At the PBE0@PBE level, LiInHf₂O₆ (R3, rhombohedral) (-1% [0001] uniaxial strain) shows a calculated lowest direct bandgap of 6.671 eV.
According to GGA-PBEsol, rutile VO₂ (-3.6% [001] uniaxial strain) has a density of states within about 0.2 eV of the Fermi energy of 0.568 states/eV per atom, a spin polarization near EF of 62.11 %, a largest local magnetic moment (spin contribution) of 0.801 Bohr magnetons, a strain energy of 14.33 meV/atom and a longitudinal stress in uniaxial tension (+) or compression (−) of -12.17 GPa.
According to GGA-PBE, Sr₂TiSnO₆ (P4/mmm, tetragonal) has a calculated band gap of 2.62 eV.
At the rev-vdW-DF2 level, Ge2SbS2I3 (Cmcm) (at 1 GPa) shows a longest I–neighbour distance in the first coordination sphere of 3.342 Å and a relative change in volume ΔV/V0 of -3.465 %.
At the MACE-MPA-0 (machine-learned potential) level, BiRuO₃ (R3m, rhombohedral) shows a min. optical phonon freq. at Γ (imag. as negative) of 80.49 cm^-1.
According to DFT-LDA, ScGaAl₂N₄ (P3m1, trigonal) has an electron band mass of 0.94 m_0.
As measured, CuI (F-43m) has a C11 of 45.1 GPa (sphalerite), a C12 of 30.7 GPa (sphalerite) and a C44 of 18.2 GPa (sphalerite). According to GFN1-xTB (tight binding), gamma-CuI (F-43m) has an isotropic shear modulus μ (Hill approximation) of 16.97 GPa, a Young's modulus (Voigt–Reuss–Hill average) of 46.02 GPa, a single-crystal elastic constant C11 of 66.52 GPa, a single-crystal elastic constant C12 of 46.50 GPa and a single-crystal elastic constant C44 of 24.17 GPa.
According to PET-OMat-S (machine-learned potential), SnGe₅Se₂Te₄ (Cm, monoclinic) (+1% [001] uniaxial strain) has a strain energy of 0.568 meV/atom and a longitudinal stress in uniaxial tension (+) or compression (−) of 0.624 GPa.
According to DFT-LDA, HgSe2 (Pa-3) (remark: doubtful: it includes the strain energy of another functional's geometry) has a formation enthalpy of 0.00 eV/atom.
According to PET-OMat-S (machine-learned potential), Ga₆N₅P (P3m1, trigonal) (remark: without LO-TO splitting) has a maximum zone-center phonon frequency (no LO-TO splitting) of 673 cm^-1.
At the GGA-PBE level, CuPt-ordered In₀.₅Ga₀.₅As ((0001)-plane biaxial strain: +0.8%) shows a lattice constant a of 4.257 Å, a c-axis length of 20.66 Å, a ρ of 5.138 g/cm^3, a mean NN distance of 2.546 Å, a shortest center-to-vertex distance in the As coordination polyhedron of 2.487 Å and a longest As–neighbour distance in the first coordination sphere of 2.678 Å.
According to PBE+D3(BJ), Mo4SSe7 (P3m1) (-1.5% biaxial strain in the (0001) plane, other dimensions held) has a hole conductivity effective mass (directional harmonic mean) of 1.235 m_0, a strain energy of 6.906 meV/atom and an average in-plane normal stress (+ tensile, − compressive) of -3.731 GPa.
At the GGA-PBE level, rock salt YN (uniaxial ε_[110] = +1.6%, ε⊥ = 0) shows a strain energy of 3.380 meV/atom and a longitudinal stress in uniaxial tension (+) or compression (−) of 4.974 GPa.
According to DFT-LDA, PbGeCS (P3m1, trigonal) has a density of states within about 0.2 eV of the Fermi energy of 0.468 states/eV per atom and a mean Fermi speed of 5.619 10⁵ m/s.
At the vdW-DF-cx level, a sheet of Pt4Tl2Bi3Br3 (on the lattice of Pt4Tl2Bi3I3) (remark: doubtful) shows an E_vac − E_VBM of 5.09 eV.
Measurements on Cu2Se (phase not stated) at ambient pressure find a hole mass of 0.5 m_e (300 K). According to PBEsol+D3, Cu2Se (Pn-3m) (at 1.5 GPa) (remark: doubtful) has a hole conductivity effective mass (directional harmonic mean) of 0.607 m_0.